formula	case	functional	remark	result
Ga at the coincidence interface of Mo(110) with N-terminated TiN(111)	one solute atom per 0.98 nm², matched at 14:13 surface cells, rotated by 0.8°, TiN strained by 0.2% and -2.7%	DFT (r2SCAN)	not checked against measurements; an idealized interface, with no sites tried inside the TiN; the fracture surfaces are metastable	E_seg,FS (solute, bulk Mo substitutional site to TiN fracture surface, negative if bound) -1.09 eV
Ag at the coincidence interface of Mo(110) with two sheets of graphene	one solute atom per 1.12 nm², matched at 16:22 surface cells, rotated by 6.2°, graphene strained by -0.1% and -2.6%	r2SCAN+rVV10	not checked against measurements; an idealized interface, with no sites tried inside the graphene	free-surface segregation energy from a substitutional site in bulk Mo (negative if bound) (solute on the graphene fracture surface) 0.87 eV
V-doped Σ9 (114)[1-10] symmetric tilt grain boundary in bcc Mo	Γ = 1/0.84 atoms/nm²	DFT (r2SCAN)	not checked against measurements	surface segregation energy from a substitutional site in bulk Mo, solute at its most stable site on either fracture surface (negative if bound) 0.00 eV